## tetragonal AlAgAu$_{2}$Te$_{4}$ [I$\bar{4}$2m], manganese dopant on a gold site (MnAu), substitution level 1/8
HSE06 hybrid DFT results
total magnetic moment per cell: 3.589 μB
highest spin moment of any atom: 4.538 μB

## hcp Mg [P63/mmc], neutral Mg vacancy, 36-atom cell
DFT (PBEsol) results
DOS near E$_{F}$ (about ±0.4 eV): 0.409 states/eV per atom

## tetragonal Pd$_{4}$Sr$_{2}$P$_{3}$ [I$\bar{4}$m2], chlorine dopant on a phosphorus site (ClP) (4-fold site), substitution level 1/15
r2SCAN+D3(BJ)-ATM results
energy of substitution: 0.2 eV

## rhombohedral Al$_{2}$Fe$_{5}$ [R$\bar{3}$m], neutral carbon interstitial (C$_{\mathrm{i}}$), supercell of 28 atoms, under iron-rich conditions
HSE06 hybrid DFT results
remark: doubtful: it includes the strain energy of another functional's geometry
ΔE$_{f}$: 2.1 eV

## AgIn2Te3I [Cm], (010) surface, 6.7 Å film
HSE06 hybrid DFT results
remark: doubtful: it includes the strain energy of another functional's geometry
surface energy per unit area: 0.3 J/m^2

## monoclinic Hf$_{2}$S$_{3}$Se [Pm]
r2SCAN+D3(BJ) results
cell volume per atom: 23 Å3/atom

## CoFeMn$_{2}$, film, in (11$\bar{2}$0) orientation,, thickness of about 7 Å, with substitution of the outermost Mn by Ni
DFT-LDA results
remark: doubtful
work function Φ: 4.2 eV

## Ba3FeSb2O6 [P-3m1], (10-10) surface, 5.0 Å film
HSE06 hybrid DFT results
remark: not the ground state; doubtful: it includes the strain energy of another functional's geometry
surface energy per unit area: 0.6 J/m^2

## orthorhombic IrCoTi$_{2}$Ge$_{2}$ [Pmc2$_{1}$]
MS0 results
remark: doubtful: it includes the strain energy of another functional's geometry
alloy formation enthalpy from the Pnma parent compounds TiIrGe and TiCoGe: 0.005 meV per atom

## (11$\bar{2}$0) rhombohedral Zn$_{4}$S$_{3}$Te surface [R3m], 9.8-Å-thick slab
HSE06 hybrid DFT results
ionization potential: 5.8 eV

## tetragonal Pd$_{9}$TaMg$_{2}$ [P4/mmm]
optPBE-vdW results
computed band-gap energy: 0.0 eV

## monoclinic Al$_{5}$NiCuRu$_{3}$ [Pm]
r2SCAN meta-GGA results
formation energy from the elements: -0.7 eV/atom